Simulation summary

formula, case, method, remark, core-level Si 2p binding-energy shift (relative to the same atom without the defect) [eV]
SiO2 on Si(001) (model 3), Si atom (bonded to 3 O at 1.63 to 1.65 Å and 1 Si at 2.40 Å; 1.5 Å from the defect's centre; 1.3 Å into the amorphous SiO2 from the interface) at an O vacancy (charge 0; 2.7 Å into the amorphous SiO2 from the interface) in a stack, r²SCAN ΔSCF on HSE06 geometries, atoms' shifts narrowly missed their lab check; one small model of the interface; the frozen core made Si's shifts 12% too large in test molecules, -0.69